First-principles data

DFT (r2SCAN) gives the (110) cubic Laves phase GdMg2 surface (terminated by Mg over GdMg) a work function of 3.55 eV. DFT (r2SCAN) predicts that the (0001) surface of SmIr3B2 (P6/mmm) (ending in half a plane of SmB2 over 3 Ir) has a work function of 3.06 eV. DFT (r2SCAN) gives the (010) NiPt3B2 surface (C2/m) (terminated by NiPt3B2 over NiPt3B2) a work function of 5.20 eV. DFT (r2SCAN) predicts that the (101) tetragonal Mn3Ge surface (I4/mmm) (terminated by a half layer of Mn over Mn and Mn) has a work function of 4.04 eV. DFT (r2SCAN) predicts that the (011) surface of La5N4F (Immm) (ending in half a plane of F over La) has a work function of 1.99 eV. r2SCAN+rVV10 predicts that the (10-10) surface of La5Sb3 (P63/mcm) (ending in Sb over La) has a work function of 3.47 eV. DFT (r2SCAN) gives the (001) Cu3Si surface (I4/mmm) (terminated by CuSi over 2 Cu) a work function of 4.78 eV. DFT (r2SCAN) predicts that the (010) surface of YGe2 (Cmcm) (ending in Ge over Ge) has a work function of 5.15 eV. DFT (r2SCAN) gives the (101) Nb2Rh2GaSb surface (I-42d) (terminated by a half layer of Rh over NbSb, Rh and NbGa) a work function of 4.08 eV. DFT (r2SCAN) gives the (010) LuNiGa4 surface (Cmcm) (terminated by 2 Ga over Ga) a work function of 4.16 eV. DFT (r2SCAN) gives the (10-11) In2Ti5N3 surface (R-3m) (terminated by In over Ti, Ti, N, N and Ti) a work function of 3.82 eV. DFT (r2SCAN) predicts that the (001) PtB surface (I4/mmm) (terminated by B over 2 Pt) has a work function of 4.90 eV.